Simulation summary

At the vdW-DF-C09 level, a neutral selenium-on-palladium antisite defect (site 2 of 3) in AgPd$_3$Se$_6$ in R3, #146 (40-atom cell, from the pure elements) (remark: doubtful: it includes the strain energy of another functional's geometry) shows a ΔE$_f$ of 1.62 eV.
At the rVV10 level, NiRu$_2$(001) in Cmcm, #63 (10.5 Å film) (remark: doubtful: it includes the strain energy of another functional's geometry) shows a surface energy γ of 2.51 J m⁻².
According to LDA, a freestanding sheet of W$_2$STe$_3$ in Pm, #6 (1 layer) (remark: doubtful: it includes the strain energy of another functional's geometry) has a formation energy from the elements of -0.27 eV atom⁻¹.
According to LDA, a neutral Ni vacancy (site 2 of 4) in TiNi9Si2 in P4/mmm (48-atom cell, from the pure elements) (remark: doubtful: it includes the strain energy of another functional's geometry) has a ΔE$_f$ of 1.94 eV.
At the r2SCAN level, Ni$_4$Ru$_5$CoRh$_2$ in Cm, #8 shows a DOS within ~0.4 eV of E$_F$ of 1.191 states/eV per atom, a spin polarisation near the Fermi level of -7.13 % and a highest spin magnetic moment among all atomic sites of 1.980 Bohr magnetons.
According to HSE12, Cd$_2$Au$_4$Ca in I4/mmm, #139 has a DOS within ~0.2 eV of E$_F$ of 0.226 states/eV per atom.
At the PBEsol level, a tellurium atom occupying a vanadium lattice site in calcium metavanadate (CaV$_2$O$_6$) in C2/m, #12 (25% Te) shows a net spin magnetic moment per cell of 1 Bohr magnetons and a highest spin magnetic moment among all atomic sites of 0.151 Bohr magnetons.
According to PBEsol0, a phosphorus atom occupying an indium lattice site in monoclinic indium orthoniobate (1 in 4) has a calculated largest gap near E$_F$ of 3.318 eV and a calculated energy separation between the highest filled and lowest empty states of 3.318 eV.
According to PBEsol+D3(BJ), ZnHgMg$_2$S$_4$ in P3m1, #156 (remark: doubtful: it includes the strain energy of another functional's geometry) has a formation energy from the elements of -1.00 eV atom⁻¹.
At the LDA level, an aluminum atom occupying a germanium lattice site (site 3 of 3) in SnGe$_3$ in R-3m, #166 (4.17% Al) shows a DOS within ~0.4 eV of E$_F$ of 0.123 states/eV per atom.
According to TM, neutral interstitial rhodium in half-Heusler RhHfAs (24-atom cell) has a net spin magnetic moment per cell of 1.074 Bohr magnetons and a highest spin magnetic moment among all atomic sites of 0.486 Bohr magnetons.
According to HSE06, a neutral strontium vacancy in TaSr$_3$NaO$_6$ in R-3c, #167 (44-atom cell, from the pure elements) (remark: doubtful: it includes the strain energy of another functional's geometry) has a ΔE$_f$ of 9.18 eV.
According to r²SCAN+SOC, a zirconium atom occupying an yttrium lattice site (14-fold site) in BiZn$_2$Y$_5$ in I4/mcm, #140 (1 in 20) (remark: doubtful: it includes the strain energy of another functional's geometry) has an energy of substitution of 0.82 eV.
At the HSE06 level, the (11-20) surface of HgSnBi2 in R-3m (8.8 Å film) (remark: doubtful: it includes the strain energy of another functional's geometry) shows a surface energy γ of 0.31 J m⁻².
According to r2SCAN, a neutral indium vacancy in a sheet of InSiS$_3$ (30-atom cell, from the pure elements) has a ΔE$_f$ of 2.02 eV.
According to HSE06, B substituting for Fe in rhombohedral BiFeO3 in R3c (1 in 8) (remark: doubtful: it includes the strain energy of another functional's geometry) has an energy of substitution of -0.98 eV.